At the GGA-PBE level, Pb₃Si₃N₈ (No. 146) (remark: doubtful: it includes the strain energy of another functional's geometry) shows a formation enthalpy of 0.28 eV atom⁻¹.

According to MACE-MPA-0 (machine-learned potential), SnZr₂NbO₈ (No. 115) has a formation enthalpy of -2.79 eV atom⁻¹.